First-principles data

formula, case, method, remark, result
rutile-type TiO2 with 2 substitutional Y on the Ti sublattice and 1 vacancy on the O sublattice per 8-formula-unit cell, "lowest arrangement found, (110) film at 0% biaxial strain, space group Imm2, the ideal rutile cell's axes a ≤ b", PBEsol on r²SCAN+rVV10 geometries, not checked against measurements; for one orientation of the dopants, mean Born effective charge of Ti along a 5.16 e; mean Born effective charge of Ti along b 5.16 e; mean Born effective charge of Ti along c 5.91 e; mean Born effective charge of Y along a 4.06 e; mean Born effective charge of Y along b 4.06 e; mean Born effective charge of Y along c 4.74 e
a (110) superlattice of rutile TiO2 and HfO2, "1 and 3 cation planes in turn, stress-free, space group Pm, the ideal rutile cell's axes a ≤ b", PBEsol on r²SCAN+rVV10 geometries, not checked against measurements, mean Born effective charge of Ti along a 4.90 e; mean Born effective charge of Ti along b 4.90 e; mean Born effective charge of Ti along c 6.08 e; mean Born effective charge of Hf along a 5.55 e; mean Born effective charge of Hf along b 5.55 e; mean Born effective charge of Hf along c 6.23 e
"rutile-structured TiO2 with In-for-Ti and F-for-O substitutions (2 and 2, respectively, per 8-f.u. supercell)", "lowest arrangement found, stress-free, space group Amm2, the ideal rutile cell's axes a ≤ b", PBEsol on r²SCAN+rVV10 geometries, not checked against measurements, mean Born effective charge of Ti along a 5.80 e; mean Born effective charge of Ti along b 5.80 e; mean Born effective charge of Ti along c 6.37 e; mean Born effective charge of In along a 3.76 e; mean Born effective charge of In along b 3.76 e; mean Born effective charge of In along c 3.73 e
8-formula-unit SrTiO3 perovskite supercell with 4 Ba substituted for Sr, "one quasi-random cell, stress-free, space group Cc, pseudocubic axes a ≤ b ≤ c", PBEsol on r²SCAN+rVV10 geometries, not checked against measurements, mean Born effective charge of Ti along a 6.74 e; mean Born effective charge of Ti along b 6.74 e; mean Born effective charge of Ti along c 6.61 e; mean Born effective charge of O along a -3.14 e; mean Born effective charge of O along b -3.14 e; mean Born effective charge of O along c -3.10 e